DFT results

Calculations on SrAg2GeSe4 (space group I222, No. 23) with r2SCAN's bands fitted to HSE06's (with spin-orbit coupling) yield a band gap of the bands used, in HSE06 with spin-orbit coupling of 0.78 eV.